When tetragonal Th2AlH4 (I4/mcm) is calculated with r2SCAN+D4, the formation energy is -0.53 eV/atom.

When tetragonal MnInAlSe4 (I-4) is calculated with r2SCAN+rVV10, the formation energy is -0.87 eV/atom.

We ran r2SCAN on tetragonal LuBe2Si2 (I4/mmm) and found that its formation energy is -0.27 eV/atom.

When monoclinic LuCuTe2 (P2/m) is calculated with r2SCAN, the formation energy is -0.97 eV/atom.

We ran r2SCAN+rVV10 on rhombohedral Ba2SrWO6 (R-3) and found that its formation energy is -3.06 eV/atom.

We ran r2SCAN on orthorhombic VWMo (Fmm2) and found that its formation energy is -0.08 eV/atom.

We ran PBE on Er2CuGa6 (Fm-3m) and found that its formation energy is -0.42 eV/atom.

When CoFeCl4 (Imma) is calculated with r2SCAN+U, the formation energy is -1.13 eV/atom.